Simulation summary

Calculations on a sheet of MoS2 with HSE06@PBE yield an electron affinity of 3.71 eV.

Calculations on a sheet of Sn2Ge2SSe3 (+1% biaxial strain in its plane) with rVV10 (remark: doubtful) yield an electron affinity of 3.38 eV.

Calculations on an isolated sheet of Ge1 Sb2 Se4 (-2% uniaxial strain in its plane, at right angles to a shortest lattice vector) with GGA-PBE (remark: doubtful) yield an electron affinity of 4.65 eV.

With HSE, we obtain for an isolated sheet of In1 Se1 an electron affinity of 3.37 eV.

Calculations on a sheet of GeSe with HSE06@PBE yield an electron affinity of 3.13 eV.

With r²SCAN, we obtain for a sheet of WSSe (remark: doubtful) an electron affinity of 3.49 eV.

With GGA-PBEsol, we obtain for an isolated sheet of S2 Zr1 an electron affinity of 5.34 eV.

With LDA, we obtain for an isolated sheet of Ga1 In3 S1 Se3 an electron affinity of 4.86 eV.

With LDA, we obtain for a sheet of InSbSe2Te (on the lattice of BiSbSe2Te) (remark: doubtful) an electron affinity of 4.99 eV.

Calculations on an isolated sheet of Te2 W1 with GGA-PBEsol yield an electron affinity of 3.54 eV.

With GGA-PBEsol, we obtain for an isolated sheet of Bi2 Ge1 Te4 (+1% uniaxial strain along a shortest lattice vector) (remark: doubtful) an electron affinity of 4.43 eV.

Calculations on an isolated sheet of Mo1 Se2 (-2% biaxial strain in its plane) with LDA yield an electron affinity of 3.99 eV.